| Crystal | Space group | Method | Result |
|---|---|---|---|
| Ni4InSb12 | Im-3 | r2SCAN | Sb 5s-band center vs. E_F (occupied states) -9.53 eV; 5p-projected electron count per Sb site in the occupied bands 3.3; Sb 5p-band center vs. E_F (occupied states) -3.55 eV |
| lanthanum palladium telluride (La4Pd3Te8) | No. 115 | r2SCAN+rVV10 | Te 5s-band center vs. E_F (occupied states) -11.79 eV; 5p-projected electron count per Te site in the occupied bands 4.3; Te 5p-band center vs. E_F (occupied states) -3.49 eV |
| Y8C3Se4S | R-3m | r2SCAN | S 3p-band center vs. E_F (occupied states) -5.43 eV |
| rubidium gold uranium telluride (Rb2Au2UTe4) | No. 12 | r2SCAN+rVV10 | U 5f-band center vs. E_F (occupied states) -0.77 eV; 5s-projected electron count per Te site in the occupied bands 1.8; Te 5s-band center vs. E_F (occupied states) -11.13 eV; 5p-projected electron count per Te site in the occupied bands 4.6; Te 5p-band center vs. E_F (occupied states) -2.45 eV |
| barium cerium sulfide (BaCe4S8) | No. 12 | r2SCAN+rVV10 | S 3p-band center vs. E_F (occupied states) -2.39 eV |
| La6BiAs2Se3 | C2/m | r2SCAN+rVV10 | Se 4p-band center vs. E_F (occupied states) -4.27 eV |
| Zr4Nb2C3Sb3 | No. 15 | r2SCAN | Sb 5s-band center vs. E_F (occupied states) -9.91 eV; 5p-projected electron count per Sb site in the occupied bands 3.5; Sb 5p-band center vs. E_F (occupied states) -3.38 eV |
| Y5AsS4 | Immm | r2SCAN | S 3p-band center vs. E_F (occupied states) -5.52 eV |
| Y3ScSb4 | Cmmm | r2SCAN+rVV10 | Sb 5p-band center vs. E_F (occupied states) -2.32 eV |
| yttrium gallium sulfide (Y6GaS5) | No. 12 | r2SCAN | S 3p-band center vs. E_F (occupied states) -5.29 eV |
| La4SbTeS2 | Imma | r2SCAN+rVV10 | Sb 5p-band center vs. E_F (occupied states) -2.31 eV; 5s-projected electron count per Te site in the occupied bands 1.6; Te 5s-band center vs. E_F (occupied states) -11.97 eV; 5p-projected electron count per Te site in the occupied bands 4.4; Te 5p-band center vs. E_F (occupied states) -3.68 eV; 3p-projected electron count per S site in the occupied bands 4.5 |
| La4TeSeS2 | No. 10 | r2SCAN+rVV10 | Te 5p-band center vs. E_F (occupied states) -3.80 eV; 4p-projected electron count per Se site in the occupied bands 4.5; Se 4p-band center vs. E_F (occupied states) -4.13 eV; 3p-projected electron count per S site in the occupied bands 4.4; S 3p-band center vs. E_F (occupied states) -4.77 eV |
| Y6PtP2S3 | C2/m | r2SCAN | S 3p-band center vs. E_F (occupied states) -4.95 eV |
| LaCu2P2 | P-3m1 | r2SCAN | P 3p-band center vs. E_F (occupied states) -3.02 eV |
| intermetallic In3Sn2Bi2 | No. 71 | r2SCAN+rVV10 | Sn 5p-band center vs. E_F (occupied states) -3.05 eV; 6s-projected electron count per Bi site in the occupied bands 1.8; Bi 6s-band center vs. E_F (occupied states) -10.78 eV; 6p-projected electron count per Bi site in the occupied bands 3.0; Bi 6p-band center vs. E_F (occupied states) -3.02 eV |
| La6Si2AsTe3 | No. 12 | r2SCAN+rVV10 | As 4s-band center vs. E_F (occupied states) -10.35 eV; 4p-projected electron count per As site in the occupied bands 3.8; As 4p-band center vs. E_F (occupied states) -2.35 eV; 5s-projected electron count per Te site in the occupied bands 1.6; Te 5s-band center vs. E_F (occupied states) -11.64 eV; 5p-projected electron count per Te site in the occupied bands 4.5 |
| gallium bismide (GaBi) | No. 129 | r2SCAN+rVV10 | Bi 6p-band center vs. E_F (occupied states) -2.76 eV |
| rubidium palladium plutonium sulfide (RbPdPu2S4) | No. 63 | r2SCAN | Pu 5f-band center vs. E_F (occupied states) -1.01 eV; 3p-projected electron count per S site in the occupied bands 4.6; S 3p-band center vs. E_F (occupied states) -3.29 eV |
| intermetallic SrGa2Bi2 | No. 10 | r2SCAN+rVV10 | Bi 6p-band center vs. E_F (occupied states) -2.54 eV |
| barium indium bismuth antimonide (Ba2In2Bi2Sb) | No. 12 | r2SCAN+rVV10 | Sb 5p-band center vs. E_F (occupied states) -1.83 eV |
| barium calcium yttrium telluride (Ba3CaY3Te8) | No. 166 | r2SCAN+rVV10 | Te 5p-band center vs. E_F (occupied states) -3.27 eV |
| uranium vanadium carbide (UVC2) | No. 62 | r2SCAN | C 2p-band center vs. E_F (occupied states) -3.24 eV |
| cesium neptunium selenide (Cs5NpSe6) | No. 12 | r2SCAN+rVV10 | Se 4p-band center vs. E_F (occupied states) -1.27 eV |
| La6SnP2Te3 | No. 12 | r2SCAN+rVV10 | Te 5p-band center vs. E_F (occupied states) -3.52 eV |